First-principles data

- SiH2OCH(CH3)2 on the mixed silicon/titanium-terminated Ti5Si3 (0001) surface: rev-vdW-DF2 (remark: the program warned about an electronic state) nearest surface Ti distance from adsorbate O 2.12 Å, nearest surface Ti distance from adsorbate Si 2.54 Å, nearest surface Ti distance from adsorbate H 2.03 Å, carbon–carbon bond length in the adsorbate 1.52 Å, length of the C–O bond in the adsorbed state 1.47 Å, length of the O–Si bond in the adsorbed state 1.73 Å